Formula; Space group; Case; Theory; Result
intermetallic Sc2Pt2Al; Immm; -; DFT-HSE06; density of states within about 0.2 eV of the Fermi energy 0.382 states/eV per atom
barium rhodium phosphide (Ba4RhP); C2/m; -0.8% biaxial strain in the (001) plane; DFT-r2SCAN; "density of states within about 0.2 eV of the Fermi energy 0.626 states/eV per atom; energy relative to the unstrained structure 0.648 meV atom⁻¹; average in-plane stress (tensile positive) -0.176 GPa"
silver antimonide (Ag3Sb2); Ibam; -; DFT-PBEsol; density of states within about 0.2 eV of the Fermi energy 0.424 states/eV per atom
MoCr2Ge; Ama2; -3% biaxial strain in the (010) plane; DFT-PBEsol; "density of states within about 0.2 eV of the Fermi energy 0.670 states/eV per atom; energy relative to the unstrained structure 35.95 meV atom⁻¹; average in-plane stress (tensile positive) -15.36 GPa"
AuAgPd2In2; P3m1; -; DFT-PBEsol; density of states within about 0.2 eV of the Fermi energy 0.382 states/eV per atom
MoSn2S4Se2; C2/m; -; rev-vdW-DF2; "density of states within about 0.2 eV of the Fermi energy 0.460 states/eV per atom; near-E_F spin polarization 34.32 %; highest spin magnetic moment among all atomic sites 0.645 μB"
intermetallic Y4HfRh5; P4/mmm; +1.5% uniaxial strain along [001]; HLE17; density of states within about 0.2 eV of the Fermi energy 0.506 states/eV per atom
SnCd2S2Se; I4mm; +1.5% biaxial strain in the (110) plane; DFT-r2SCAN; "density of states within about 0.2 eV of the Fermi energy 0.124 states/eV per atom; energy relative to the unstrained structure 3.628 meV atom⁻¹; average in-plane stress (tensile positive) 1.770 GPa"
layered perovskite distrontium ruthenate; -; at 5 GPa; DFT-PBEsol; density of states within about 0.2 eV of the Fermi energy 0.453 states/eV per atom
hexagonal yttrium disilicide; -; +2% uniaxial strain along [0001], other dimensions held; DFT-PBEsol; "density of states within about 0.2 eV of the Fermi energy 0.579 states/eV per atom; average Fermi velocity 7.012 10⁵ m/s; energy relative to the unstrained structure 3.031 meV atom⁻¹; σ_uniaxial (tensile > 0) 2.596 GPa"
Mo4Cu3; Fmmm; +3.6% uniaxial strain along [001], other dimensions held; DFT-PBEsol; "density of states within about 0.2 eV of the Fermi energy 0.630 states/eV per atom; energy relative to the unstrained structure 15.57 meV atom⁻¹; σ_uniaxial (tensile > 0) 9.713 GPa"
intermetallic Mn3CoGa4; P4/mmm; -; DFT-PBEsol; "density of states within about 0.2 eV of the Fermi energy 0.449 states/eV per atom; near-E_F spin polarization -23.76 %; highest spin magnetic moment among all atomic sites 2.451 μB; magnetocrystalline anisotropy energy (MAE, easy axis positive) 0.146 meV atom⁻¹; magnetocrystalline anisotropy energy per unit volume (positive values favor an easy axis) 1.877 MJ/m³; local orbital moment on the most magnetic species 0.023 μB"
molybdenum vanadium nitride (MoV2N); P4/nmm; -; DFT-r2SCAN; "density of states within about 0.2 eV of the Fermi energy 0.612 states/eV per atom; G_Hill 110.4 GPa; VRH Young's modulus 290.6 GPa; elastic stiffness constant C11 457.8 GPa; elastic stiffness constant C12 186.2 GPa; elastic stiffness constant C13 170.6 GPa"
intermetallic HfMo5; Cmmm; -; DFT-HSE06; "density of states within about 0.2 eV of the Fermi energy 0.380 states/eV per atom; G_Hill 114.9 GPa; VRH Young's modulus 298.2 GPa; isotropic Poisson ratio (VRH) 0.297; speed of sound (longitudinal, polycrystalline) 5.943 km s⁻¹; speed of sound (shear waves, polycrystal) 3.193 km s⁻¹"
intermetallic TiGa7; Fm-3m; +0.5% biaxial strain in the (001) plane; DFT-HSE06; "density of states within about 0.2 eV of the Fermi energy 0.486 states/eV per atom; energy relative to the unstrained structure 0.282 meV atom⁻¹; average in-plane stress (tensile positive) 0.516 GPa"
intermetallic Pd2Pt2Ni3; Cmmm; on the lattice of Co2Pt2Ni3; DFT-r2SCAN; "density of states within about 0.2 eV of the Fermi energy 0.972 states/eV per atom; near-E_F spin polarization -43.34 %; highest spin magnetic moment among all atomic sites 0.871 μB"